Computed values

MnFe$_{3}$V$_{2}$(PO$_{4}$)$_{6}$ (P1, no. 1) | HSE | largest unsigned sphere-projected magnetic moment among iron sites 4.00 μ_B | largest unsigned sphere-projected magnetic moment among manganese sites 3.27 μ_B | largest unsigned sphere-projected magnetic moment among vanadium sites 1.59 μ_B
hexagonal Y(OH)$_{3}$ | r²SCAN | effective mass of holes in the a–b plane 2.3 m_0 | m$_{h}$* along c 0.71 m_0
MgRhIrAl (F-43m, no. 216) | r²SCAN | NN Mg–Ir separation 2.62 angstrom | NN Mg–Rh separation 2.62 angstrom | NN Rh–Al separation 2.62 angstrom
C2H6KO6P (P21/c) | HSE | calculated direct gap E$_{g}$^dir 7.05 eV | calculated electronic band gap E$_{g}$ with SOC included 7.00 eV
ScTa$_{2}$Ru$_{2}$ (Cmcm, no. 63) | r²SCAN | DOS(E$_{F}$) (with SOC) 0.34 per eV per atom | E$_{coh}$ (SOC) 6.73 eV atom⁻¹
BiMn$_{2}$O$_{6}$ (P-31m, no. 162) | r2SCAN+U | Bi 6s electron count per atom (filled states) 1.4 | centroid of the occupied Bi 6s PDOS (E$_{VBM}$ = 0) -8.94 eV | Bi 6p electron count per atom (filled states) 1.1 | centroid of the occupied Bi 6p PDOS (E$_{VBM}$ = 0) -4.83 eV | Mn 3d electron count per atom (filled states) 4.8 | centroid of the occupied Mn 3d PDOS (E$_{VBM}$ = 0) -4.32 eV
Mg$_{4}$Mn$_{9}$O$_{13}$ (R3m, no. 160) | r2SCAN+U | net magnetization 0.0 μB/atom
CuBSeS (Cc, no. 9) | r2SCAN with spin–orbit coupling | hole-band spin splitting 8 meV | spin-splitting coefficient α$_{VB}$ 0.23 eV Å | conduction-band spin splitting Δ$_{c}$ 0.00 meV
K(NH3)2Br (C2/c) | r2SCAN+rVV10 | hole effective mass along the b axis 3.6 m_0 | hole eff. mass (13° from ab-plane normal) 7.3 m_0 | m* of holes at 13° from the a-axis 9.8 m_0
Zr$_{2}$RuZn$_{3}$ (R-3m, no. 166) | r²SCAN | ε′(633 nm) -1.3 | imaginary part of the dielectric function at 633 nm 22
Hf$_{2}$Pt$_{3}$Cu (P4mm, no. 99) | r²SCAN | NN Pt–Cu separation 2.69 angstrom | NN Hf–Pt separation 2.71 angstrom
Rb3InBr6 (P21/c) | r2SCAN+rVV10 | NN In–Br separation 2.68 angstrom | NN Rb–Br separation 3.28 angstrom
Mg$_{2}$HfS$_{4}$ (P4$_{1}$22, no. 91) | r²SCAN | ratio of bulk to shear moduli (K/G) 2.56 | longitudinal elastic wave velocity (v$_{l}$) 5.30 km s⁻¹ | v$_{t}$ 2.68 km s⁻¹ | v$_{m}$ 3.01 km s⁻¹ | Debye temperature (Θ$_{D}$) 322 K | minimum lattice thermal conductivity 0.77 W/mK
Ti6MnAl2 (P-62m) | r²SCAN | atomic volume 16 A^3/atom
Sr$_{4}$In$_{2}$N (I4$_{1}$/amd, no. 141) | r²SCAN | absolute value of the nuclear quadrupole coupling constant of nitrogen 0.329 MHz | highest nuclear quadrupole resonance frequency of nitrogen 0.247 MHz
Mg$_{2}$Pd$_{3}$Au$_{4}$ (C2/m, no. 12) | r²SCAN | imaginary part of the dielectric constant due to interband transitions at 0.5 eV 78 | imaginary part of the dielectric constant due to interband transitions at 0.75 eV 39 | imaginary part of the dielectric constant due to interband transitions at 1 eV 22 | imaginary part of the dielectric constant due to interband transitions at 1.25 eV 13 | imaginary part of the dielectric constant due to interband transitions at 1.5 eV 13 | imaginary part of the dielectric constant due to interband transitions at 2 eV 12